First-principles data

SrCaPdGa in C2, monoclinic, Ge$_{Ga}$ defect, substitution level 1/7 | DFT-HSE06 | density of states within about 0.4 eV of the Fermi energy 0.485 states/eV per atom
Sn$_{4}$Si$_{2}$Ge$_{5}$N in Amm2, orthorhombic, dopants far apart | DFT-HSE06 | density of states within about 0.4 eV of the Fermi energy 0.090 states/eV per atom
Sr2Ag3In6 in P-62m | AM05 | density of states within about 0.4 eV of the Fermi energy 0.405 states/eV per atom
LuPtAs in P6$_{3}$/mmc, hexagonal, Al$_{Pt}$ defect, substitution level 1/12 | DFT-HSE06 | density of states within about 0.4 eV of the Fermi energy 0.200 states/eV per atom
BaY2S3 in P-3m1, Ta substituting for Y, 1 in 8 | HISS | density of states within about 0.4 eV of the Fermi energy 0.306 states/eV per atom
Ca2Rh in Fm-3m, Pt substituting for Rh, 1 in 16 | DFT-PBEsol | density of states within about 0.4 eV of the Fermi energy 0.614 states/eV per atom
delta′-NbN in P6$_{3}$/mmc, hexagonal, Ge$_{Nb}$ defect, substitution level 1/18 | DFT-r2SCAN | density of states within about 0.4 eV of the Fermi energy 0.244 states/eV per atom
HfNb$_{3}$V$_{2}$N$_{6}$ in P3m1, trigonal, Pb$_{Hf}$ defect, substitution level 1/4 | DFT-HSE06 | density of states within about 0.4 eV of the Fermi energy 0.221 states/eV per atom
Ni$_{4}$AuGa$_{3}$ in P4/mmm, tetragonal | MS-PBEl | density of states within about 0.4 eV of the Fermi energy 0.492 states/eV per atom
HfZrTa2Te8 in P-3m1, neutral Ta vacancy, 36-atom cell | r²SCAN+D3(BJ) | density of states within about 0.4 eV of the Fermi energy 0.433 states/eV per atom
CaMg$_{2}$Zn$_{9}$ in C2/m, monoclinic, neutral V$_{Mg}$ defect, simulation box of 36 atoms | DFT (LDA) | density of states within about 0.4 eV of the Fermi energy 0.282 states/eV per atom
Ti$_{4}$Mo$_{2}$Ge$_{5}$ in C2/c, monoclinic, Pb$_{Ge}$ defect (next to 2 Ge, 4 Mo and 5 Ti), substitution level 1/20 | r²SCAN+SOC | density of states within about 0.4 eV of the Fermi energy 0.593 states/eV per atom